First-principles data

Task: estimate the PBE0@PBE result for a neutral Se-on-Te antisite (next to 2 Bi and 4 Sb) in a sheet of BiSbSe2Te (20-atom cell).
Answer: ionization energy 6.1 eV